Computed values

Compound & Symmetry & Case & Method & Remark & Typical distance from Sc to the nearest Sc [Å] & Typical distance from Sc to the nearest Al [Å] & Typical distance from Al to the nearest Al [Å] \\
\hline
Al2Sc & Fd-3m & randomly placed Sc atoms on Al sites, 5.9 per 100 lattice sites, or 9% of the Al sites & GGA-PBEsol & - & 3.20 & 3.09 & 2.65 \\
Al3Sc & Pm-3m & antisite disorder, long-range order parameter 0.00, where 1 is ordered and 0 random & GGA-PBEsol & the lattice partly rebuilt itself on relaxing; a cell changed shape, which a film might not allow & 3.08 & 2.81 & 2.69 \\